Ca10LiIn (space group P-1) / r²SCAN+SOC (remark: doubtful: it includes the strain energy of another functional's geometry) / formation energy -0.09 eV atom⁻¹
ZrSc2Ir6Co3 (space group C2/m) / DFT (r2SCAN) / formation energy -0.50 eV atom⁻¹
ZnTe (space group P42/mnm) / hybrid DFT (HSE06) / formation energy -0.57 eV atom⁻¹; vs expt.: ZnTe (F-43m): formation enthalpy -28.1 kcal/mol (298 K)
CrGe2F6 (space group P-1), free-standing 2D crystal, layer count 1 / hybrid DFT (HSE06) (remark: doubtful: it includes the strain energy of another functional's geometry) / formation energy -2.35 eV atom⁻¹
Sc4NiCu2Ga (space group R-3m) / hybrid DFT (HSE06) (remark: doubtful: it includes the strain energy of another functional's geometry) / formation energy -0.46 eV atom⁻¹
TaPt2S5Te (space group Cm) / rev-vdW-DF2 / formation energy -0.54 eV atom⁻¹
CaMgAg2Au3 (space group C2) / DFT (r2SCAN) / formation energy -0.48 eV atom⁻¹
AgZn2BO4 (space group I-42m) / DFT (r2SCAN) / formation energy -1.66 eV atom⁻¹
Co3PtNi2 (space group C2/m) / DFT (r2SCAN) / formation energy -0.02 eV atom⁻¹
CrSb3S8 (space group R-3m), free-standing 2D crystal, layer count 1 / rVV10 / formation energy -0.30 eV atom⁻¹
HfZr5O6 (space group P-62m) / DFT (r2SCAN) / formation energy -2.90 eV atom⁻¹
TaRh3 (space group P63/mmc) / WC (remark: doubtful: it includes the strain energy of another functional's geometry) / formation energy -0.60 eV atom⁻¹
Ga2Sn4BiAs (space group I-4) / BEEF-vdW / formation energy 0.00 eV atom⁻¹
SbP5 (space group P21/m) / DFT (r2SCAN) / formation energy 0.09 eV atom⁻¹
Cd4HgS3Se2 (space group Imm2) / DFT (PBEsol) / formation energy -0.51 eV atom⁻¹
Cd2Mg3HgZn2S8 (space group C2) / PET-OMAD-S (machine-learned potential) / formation energy -0.91 eV atom⁻¹
MoIr2 (space group Pnma) / GAM (remark: doubtful: it includes the strain energy of another functional's geometry) / formation energy -0.28 eV atom⁻¹
RhIn2 (space group P-62m) / PET-OMAD-S (machine-learned potential) / formation energy -0.28 eV atom⁻¹
Hf2RuAl3 (space group P63/mmc) / BEEF-vdW (remark: doubtful: it includes the strain energy of another functional's geometry) / formation energy -0.59 eV atom⁻¹
YSc4In2N7 (space group C2/m) / r²SCAN+SOC / formation energy -1.49 eV atom⁻¹
YbHg2 (space group P6/mmm) / DFT (PBEsol) / formation energy -0.53 eV atom⁻¹
Hf2ZrSiC4 (space group P3m1) / DFT (PBEsol) / formation energy -0.16 eV atom⁻¹
TiVInC (space group P63mc) / MACE-MPA-0 (machine-learned potential) / formation energy -0.54 eV atom⁻¹
Y3Sb2Te (space group P-3m1) / DFT (r2SCAN) / formation energy -1.51 eV atom⁻¹